chalcopyrite Ga0.5Al0.5N
functional: r2SCAN
theoretical least direct gap: 3.43 eV

MgSc2O4 (space group Fd-3m), (111) surface, ending in half a plane of Sc over Mg
functional: r2SCAN
surface energy: 1.81 J/m²

Cr3CAs (space group Cmcm), (001) surface, ending in Cr over C
functional: r2SCAN
work function: 4.30 eV

α-quartz SiO2 (space group P3221), Zr on Si's site next to interstitial K
functional: HSE06
remark: shallow levels aren't counted
highest stable charge: 1 e